Simulation summary

BLYP run on ScGeTe, (100) film, ~10 Å thick, indexed on the ordered crystal's axes, outermost Te replaced by Se (remark: doubtful) finished: DOS within ~0.2 eV of EF = 0.371 states/eV per atom
DFT (r2SCAN) run on rhombohedral Ba-Mg-Au compound BaMg2Au [R3m, No. 160] finished: mean atomic volume = 30 Å^3/atom
PET-MAD-S 1.6 (machine-learned potential) run on cubic Rb-Na-Bi compound RbNa2Bi [Fm-3m, No. 225] finished: formation energy per atom = -0.5 eV/atom
r2SCAN+D3(BJ) run on monoclinic AgSeO3 [P21/m, No. 11] finished: avg. interlayer spacing = 7.313 Å
DFT (r2SCAN) run on BaPtIn5 [P4/mmm] finished: DOS within ~0.4 eV of EF = 0.343 states/eV per atom
DFT (r2SCAN) run on InGa2Al3P6 [C2], (100) surface, 5.9 Å film finished: electron affinity = 5.0 eV
hybrid DFT (HSE06) run on ruthenium tin selenide RuSnSe, (010) film, ~9 Å thick, indexed on the ordered crystal's axes, outermost Se replaced by S finished: work function Φ = 4.6 eV
SG4 run on Ta2C [P-31m], (10-10) surface, 17.1 Å film finished: work function Φ = 3.4 eV